DFT results

We ran r²SCAN+rVV10 on RbNdTe2 in R-3m (remark: 4f moments left out) and found that its net spin moment is 0.00 μ_B/atom.
When DyCuZnSi₂ in I4̄m2, #119 is calculated with DFT-r2SCAN, the volume is 16.2 Å^3/atom.
When BiZr₂O₂ in I4/mmm, #139 is calculated with DFT-r2SCAN, the ρ is 8.63 g/cm^3, the energy relative to the most stable decomposition products is 67 meV/atom, the cohesive energy is 6.24 eV/atom and the density of states at the Fermi level is 0.30 per eV per atom.
When Ta₄CoSi in Cmme, #67 is calculated with DFT-r2SCAN, the ρ is 14.27 g/cm^3, the energy relative to the most stable decomposition products is 30 meV/atom, the cohesive energy is 7.27 eV/atom and the density of states at the Fermi level is 0.65 per eV per atom.
When PaGe3 in Pm-3m is calculated with DFT-r2SCAN, the bulk modulus is 112 GPa.
When ReOsB4 in Amm2 is calculated with r²SCAN, with independent particles, the imaginary refractive index k of the film at 193 nm is 2.28, the optical constant n of the film at a wavelength of 193 nm is 2.36 and the thickness for OD 3 at 193 nm is 45 nm.
When AcNbO₄ in P2₁/c, #14 is calculated with DFT-r2SCAN, the E_f is -3.37 eV/atom.
When Na2CaTa2Nb2O8 in P2/m is calculated with DFT-r2SCAN, the calculated E_gap is 1.59 eV.
When KIrTe₂ in R3̄m, #166 is calculated with DFT-r2SCAN, the volume is 28.2 Å^3/atom.
We ran Boltzmann equation in r²SCAN on RaPo in Fm3̄m, #225 (temperature: 300) and found that its average lattice thermal conductivity at room temperature (r2SCAN) is 5.05 W m⁻¹ K⁻¹, its minimum over directions of the lattice thermal conductivity κl at room temperature from r2SCAN Boltzmann transport is 5.05 W m⁻¹ K⁻¹, its max-to-min anisotropy ratio of the phonon thermal conductivity at room temperature from r²SCAN BTE calculations is 1.00, its average phonon broadening relative to mode frequency at room temperature from the BTE with the r2SCAN functional is 1.14 % and its off-diagonal fraction κOD/κL at room temperature (BTE, r2SCAN) is 0.61 %.
We ran TASK on ordered BaSn₂Te₂.₅Se₀.₅ in P3̄m1, #164 and found that its calculated TASK lowest direct band gap minus fundamental band gap is 0.00 eV.
When Ti₃MoC₄ in R3̄m, #166 is calculated with DFT-PBEsol, the electrical resistivity due to phonon scattering at room temperature along the least resistive direction is 32.35 μΩ-cm, the maximum-to-minimum directional resistivity ratio is 8.87, the phonon contribution to the electrical resistivity at 77 K (Ziman formula) is 2.32 μΩ-cm, the temperature coefficient of resistivity (TCR) due to electron-phonon scattering at room temperature is 0.519 % per K, the Drude relaxation time at room temperature is 31.4 fs and the DFT-PBEsol intraband plasma frequency is 1.84 eV.
We ran r²SCAN+rVV10 on PdPt₃Th₂Se₈ in P1̄, #2 and found that its shear modulus is 18 GPa and its Young's modulus (Y) is 49 GPa.
When Cr2MoO6 in P42/mnm is calculated with r²SCAN+U, the ρ is 5.29 g/cm^3 and the energy relative to the most stable decomposition products is 12 meV/atom.
When the (101̄0) facet of TiTa₃N₄ in P6̄m2, #187 is calculated with DFT-PBEsol, the E_surf is 2.65 J/m².
When MgCo2TiO6 in R3 is calculated with r²SCAN+U, the shear modulus is 116 GPa and the Young's modulus (Y) is 297 GPa.